Simulation summary

1. Rh6SnPb (No. 8): r²SCAN formation energy per atom -0.12 eV per atom
2. ZnSnS3 (No. 148): r²SCAN formation energy per atom -0.62 eV per atom
3. BaAuZn2Si (No. 107): PBEsol formation energy per atom -0.43 eV per atom
4. Zr6AlSi (No. 187): PET-OMAD-S (machine-learned potential) formation energy per atom -0.36 eV per atom
5. NaMgBiI6 (No. 149): AM05 (remark: doubtful: it includes the strain energy of another functional's geometry) formation energy per atom -1.03 eV per atom
6. Mg4SnO5 (No. 79): PBEsol formation energy per atom -2.34 eV per atom
7. Mo2SnB (No. 160): RPA@r²SCAN formation energy per atom -0.13 eV per atom
8. CoNi5 (No. 12): PBEsol formation energy per atom 0.00 eV per atom
9. La2PtO4 (I4/mmm): r²SCAN formation energy per atom -2.49 eV per atom
10. SrFeRhAs2 (No. 5): HSE06 (remark: doubtful: it includes the strain energy of another functional's geometry) formation energy per atom -0.53 eV per atom
11. Sr2CoO3H (Immm): PBEsol formation energy per atom -1.92 eV per atom
12. TaWIrNi5 (No. 38): MACE-MPA-0 (machine-learned potential) formation energy per atom -0.27 eV per atom
13. BaAsTe2F (C2/m): LAK (remark: doubtful: it includes the strain energy of another functional's geometry) formation energy per atom -1.60 eV per atom
14. CCl3F (No. 62): r²SCAN+D3(BJ)+SOC formation energy per atom -0.72 eV per atom
15. PbSnMgTe3 (No. 12), C2 order with 57% unlike pairs: rVV10 (remark: doubtful: it includes the strain energy of another functional's geometry) formation energy per atom -0.47 eV per atom
16. SnPt2SeS2 (No. 12): PBEsol formation energy per atom -0.44 eV per atom
17. InGa2BP4 (No. 160): PET-OMat-S (machine-learned potential) formation energy per atom -0.13 eV per atom
18. Sb4S3Se2Te (P3m1): SevenNet-l3i5 (machine-learned potential) (remark: doubtful: it includes the strain energy of another functional's geometry) formation energy per atom -0.21 eV per atom
19. Li4SrAs2 (No. 166): PBEsol+D3(BJ) (remark: doubtful: it includes the strain energy of another functional's geometry) formation energy per atom -0.89 eV per atom
20. RbNbO3 (No. 160): RPA@r²SCAN formation energy per atom -2.64 eV per atom
21. Zn2SSe (No. 156): PET-MAD-S 1.6 (machine-learned potential) formation energy per atom -0.93 eV per atom
22. SrAu4Sn (No. 216): LDA (remark: doubtful: it includes the strain energy of another functional's geometry) formation energy per atom -0.44 eV per atom
23. BaPr2Sc2O7 (No. 139): r²SCAN (remark: doubtful: it includes the strain energy of another functional's geometry) formation energy per atom -3.68 eV per atom
24. MgHg2Be2S5 (No. 119): PET-OMat-S (machine-learned potential) formation energy per atom -0.67 eV per atom
25. CrCu4 (No. 87): MACE-MPA-0 (machine-learned potential) formation energy per atom 0.18 eV per atom
26. Cs2PdNiH6 (P-3m1): PBEsol formation energy per atom -0.26 eV per atom
27. NbCu8 (I4/mmm): PBEsol formation energy per atom 0.13 eV per atom
28. La2Mg5Zn3 (No. 5): PBEsol formation energy per atom -0.05 eV per atom
29. Mg2CuAlSe4 (No. 121): HSE06 formation energy per atom -1.11 eV per atom
30. Pt2Hg3Se2Te3 (C2/m): LDA (remark: doubtful: it includes the strain energy of another functional's geometry) formation energy per atom -0.11 eV per atom
31. IrCuO4 (No. 65): N12 (remark: doubtful) formation energy per atom -0.53 eV per atom
32. Na2ScTiS4 (No. 10): PBEsol formation energy per atom -1.58 eV per atom